SiO2 (Cmcm) by DFT (r2SCAN) => average Bader volume of Si 2.7 Å^3, average Bader volume of O 18.7 Å^3
hexagonal AgPd3Ca2 (P63/mmc, no. 194) by DFT (r2SCAN) => average Bader volume of Ca 14.0 Å^3, average Bader volume of Pd 22.6 Å^3, average Bader volume of Ag 21.0 Å^3
cubic CrRb3F6 (Fm-3m, no. 225) by r²SCAN+U => average Bader volume of Rb 26.3 Å^3, average Bader volume of Cr 7.4 Å^3, average Bader volume of F 16.3 Å^3
monoclinic Cu2SBr2 (C2/m, no. 12) by DFT (r2SCAN) => average Bader volume of Cu 14.6 Å^3, average Bader volume of S 25.2 Å^3, average Bader volume of Br 31.8 Å^3
tetragonal Pt12Rh3Mo (P4/mmm, no. 123) by DFT (r2SCAN) => average Bader volume of Mo 12.0 Å^3, average Bader volume of Rh 13.6 Å^3, average Bader volume of Pt 15.6 Å^3
orthorhombic In2Ag3Ba (Cmcm, no. 63) by DFT (r2SCAN) => average Bader volume of Ba 30.2 Å^3, average Bader volume of Ag 25.1 Å^3, average Bader volume of In 24.0 Å^3
CuHAsO4·H2O (P-1) by r²SCAN+U+rVV10 => average Bader volume of Cu 9.4 Å^3, average Bader volume of H 1.6 Å^3, average Bader volume of As 7.6 Å^3, average Bader volume of O 15.2 Å^3
monoclinic VRh2Te6 (C2/m, no. 12) by r²SCAN+rVV10 => average Bader volume of Rh 17.1 Å^3, average Bader volume of V 11.4 Å^3, average Bader volume of Te 31.0 Å^3